Calculated properties

optB88-vdW//rev-vdW-DF2 predicts that an adlayer of C2H4 on Ir(100) (1.19 nm² cell) (remark: a forced packing, past saturation) has an average E_ads at 7.6 adsorbates/nm², negative for exothermic adsorption of -0.73 eV. rev-vdW-DF2 predicts that an adlayer of 1,5-cyclooctadiene on the Rh(100) surface (1.16 nm² cell, cod: 1,5-cyclooctadiene) (remark: not checked against measurements; a forced packing, past saturation) has an average E_ads at 4.3 adsorbates/nm², negative for exothermic adsorption of -0.42 eV. optB88-vdW//rev-vdW-DF2 predicts that an adlayer of tmeda on Al-terminated Ni2Al3(10-11) (1.93 nm² cell, tmeda: tetramethylethylenediamine) (remark: not checked against measurements) has an average E_ads at 0.5 adsorbates/nm², negative for exothermic adsorption of -1.77 eV, an average E_ads at 1.0 adsorbates/nm², negative for exothermic adsorption of -1.69 eV, an average E_ads at 1.6 adsorbates/nm², negative for exothermic adsorption of -1.53 eV and an average E_ads at 2.1 adsorbates/nm², negative for exothermic adsorption of -1.40 eV.